Calculated properties

## niobium mononitride (NbN) (#225), uniaxial tension along [100] superimposed on a constant hydrostatic pressure of 8 GPa, other stress components relaxed, stress and strain relative to the hydrostatic state
r2SCAN results
remark: in r2SCAN the structure is unstable, or nearly so, even before it's strained
bond distance r_Nb–N (bond with the largest elongation, ε_tensile = 12.5%): 2.462 Å
bond distance r_Nb–N (bond with the largest elongation, ε_tensile = 15%): 2.517 Å
bond distance r_Nb–N (bond with the largest elongation, ε_tensile = 17.5%): 2.571 Å